{"compound": "monoclinic ZrO2", "system": "N-Ti pair (N_O–Ti_Zr), charge +3, on the O site with 3 Zr at 2.05 to 2.16 Å, atom: Ti with 6 O at 1.91 to 2.54 Å and 1 N at 1.99 Å, part of the defect", "method": "PBEsol ΔSCF on r2SCAN geometries", "remark": "such values missed their lab check, which had only other elements", "Ti 2p binding energy minus that of titanium substituting for zirconium in charge state 0 [eV]": 0.03}
{"compound": "rutile TiO2", "space_group": "P42/mnm", "system": "F-vacancy pair (F_O–V_O), charge +3, atom: Ti with 4 O at 1.76 to 1.91 Å and 1 F at 2.07 Å, 2.1 Å from the defect", "method": "r2SCAN ΔSCF", "remark": "such values missed their lab check, which had only other elements", "Ti 2p core-electron binding energy shift (ΔCEBE) relative to the pristine lattice [eV]": -0.17, "initial-state contribution to the Ti 2p core-level shift relative to the perfect crystal [eV]": -0.33, "final-state contribution to the Ti 2p core-level shift relative to the perfect crystal [eV]": 0.16}
{"compound": "TiN(001)/a-Ta2O5/TiN(001) (+5.2 O/nm²)", "system": "Ti atom (bonded to 5 N at 1.93 to 2.13 Å; 2.2 Å from the defect's centre; in the electrode's outer plane) at an O vacancy (1.9 Å into the amorphous Ta2O5 from the electrode's outer plane) in a stack", "method": "PBEsol ΔSCF on r2SCAN geometries", "remark": "atoms' shifts narrowly missed their lab check; one small model of the interface; a lower structure may be missing", "EB(Ti 2p, with defect) − EB(Ti 2p, same atom without defect) [eV]": -0.34, "contribution of initial-state effects to the titanium 2p XPS shift compared with the same atom without the defect [eV]": 0.02, "screening part of the defect-induced Ti 2p core-level shift (same atom, with vs. without the defect) [eV]": -0.36}
{"compound": "TiN(001)/a-ZrO2/TiN(001) (+5.2 O/nm²)", "system": "Ti atom (bonded to 6 N at 1.78 to 2.40 Å; bonded to the added N; in the electrode's outer plane) at N on O's site (2.0 Å into the amorphous ZrO2 from the electrode's outer plane) in a stack", "method": "LAK ΔSCF on r2SCAN geometries", "remark": "atoms' shifts narrowly missed their lab check; one small model of the interface", "EB(Ti 2p, with defect) − EB(Ti 2p, same atom without defect) [eV]": -0.45}